Crystal, Case, Functional, Remark, Result
amorphous SiO2 with 4.1 OH/nm², "reaction O-H* + MoO2Cl2 → O-MoO2Cl* + HCl at a full inhibitor layer of butanoic acid (bound by nPrCOOH + OH* → C4H7O2* + H2O; 3.4 per nm²), 1.45 nm² cell", r2SCAN+rVV10, not checked against measurements; an unconfirmed saddle; one patch of a glass that a learned potential made; the slab has a lower form, ΔE‡ relative to the separated reactants 0.80 eV; transition-state energy relative to the adsorbed state 1.59 eV
amorphous Al2O3 with 7.2 OH/nm², "reaction [C6H6N]* + Mo(cht)(CO)3 → [C6H6N]Mo(cht)(CO)2* + CO (Mo(cht)(CO)3 = tricarbonyl(cycloheptatriene)molybdenum) at a full inhibitor layer of aniline (bound by aniline + OH* → C6H6N* + H2O; 4.5 per nm²), less one molecule per cell,, 1.11 nm² cell", optB88-vdW//r2SCAN+rVV10, "not checked against measurements; a spectator ligand has slipped on or left its metal; from a constrained structure, not a true saddle; one patch of a glass that a learned potential made; the slab has a lower form", ΔE‡ relative to the separated reactants 1.32 eV; transition-state energy relative to the adsorbed state 2.17 eV
"NH2/NH-terminated amorphous Si3N4 (4.3 NH2/nm², 4.3 NH/nm²)", "reaction N-H* + RuCpEt(CO)2 → N-RuEt(CO)2* + CpH (RuCpEt(CO)2 = dicarbonyl(cyclopentadienyl)(ethyl)ruthenium) at a full inhibitor layer of acetic acid (bound by AcOH + NH2* → C2H3O2* + NH3; 4.3 per nm²), 1.16 nm² cell", r2SCAN+rVV10, not checked against measurements; its edge-sharing tetrahedra may be unusually reactive; one patch of a glass that a learned potential made; the slab has a lower form, "ΔE‡ relative to the separated reactants 1.97 eV; transition-state energy relative to the adsorbed state 2.81 eV; ΔE_TS, inhibited minus uninhibited surface, each at its best site 1.10 eV; ΔE_rxn (separated reactants → adsorbed products) 1.14 eV; ΔE, separated reactants → separated products 1.57 eV"
clean (0001) surface of ruthenium, "reaction RuO4 → RuO3* + O* at a full inhibitor layer of pyridine (bound by pyridine → pyridine*; 2.5 per nm²), 1.57 nm² cell", optB88-vdW//r2SCAN+rVV10, not checked against measurements; an unconfirmed saddle; its electronic state is in doubt; other bonds change too, "ΔE‡ relative to the separated reactants -2.80 eV; ΔE_TS, inhibited minus uninhibited surface, each at its best site 1.76 eV"
amorphous HfO2 with 6.7 OH/nm², "reaction O-H* + HfCl4 → O-HfCl3* + HCl at a full inhibitor layer of 2,2,6,6-tetramethyl-3,5-heptanedione (enol) (bound by Hthd + OH* → C11H19O2* + H2O; 1.7 per nm²), 1.19 nm² cell", ωB97M-V//r2SCAN+rVV10, "not checked against measurements; a surface atom is drawn up, over an unknown barrier; an unconfirmed saddle; one patch of a glass that a learned potential made", "ΔE‡ relative to the separated reactants 0.43 eV; transition-state energy relative to the adsorbed state 0.98 eV; ΔE_TS, inhibited minus uninhibited surface, each at its best site 2.04 eV"
bare W(110), "reaction HfCp(NMe2)3 → C11H22HfN3* + H* (by C-H scission; HfCp(NMe2)3 = (cyclopentadienyl)tris(dimethylamido)hafnium) at a full inhibitor layer of octylphosphonic acid (bound by OctPO3H2 → PC8H18O3* + ½ H2; 5.4 per nm²), less one molecule per cell,, 1.48 nm² cell", rev-vdW-DF2//r2SCAN+rVV10, "not checked against measurements; a surface atom is drawn up, over an unknown barrier; from a constrained structure, not a true saddle; the reference layer relaxed to a lower form", "ΔE‡ relative to the separated reactants 8.19 eV; transition-state energy relative to the adsorbed state 8.81 eV; ΔE_TS, inhibited minus uninhibited surface, each at its best site 10.86 eV"
pristine (100) surface of TiN, "reaction [C6H18NSi2]* + Ru(EtCp)2 → EtCp* + [C6H18NSi2]Ru(EtCp) (Ru(EtCp)2 = bis(ethylcyclopentadienyl)ruthenium) at a full inhibitor layer of hexamethyldisilazane (bound by SiMe3(NHSiMe3) → Si2C6H18N* + ½ H2; 1.7 per nm²), 1.78 nm² cell", optB88-vdW//r2SCAN+rVV10, "not checked against measurements; from a constrained structure, not a true saddle; its electronic state is in doubt", ΔE‡ relative to the separated reactants 5.13 eV; transition-state energy relative to the adsorbed state 6.37 eV
clean (0001) surface of cobalt, "reaction Ru(tmm)(CO)3 → Ru(tmm)(CO)2* + CO* (Ru(tmm)(CO)3 = tricarbonyl(trimethylenemethane)ruthenium) at a full inhibitor layer of (dimethylamino)trimethylsilane (bound by SiMe3(NMe2) → SiC5H14N* + ½ H2; 2.0 per nm²), less one molecule per cell,, 1.47 nm² cell", optB88-vdW//r2SCAN+rVV10, "not checked against measurements; from a constrained structure, not a true saddle", "ΔE‡ relative to the separated reactants -2.56 eV; transition-state energy relative to the adsorbed state 0.27 eV; ΔE_TS, inhibited minus uninhibited surface, each at its best site -0.34 eV"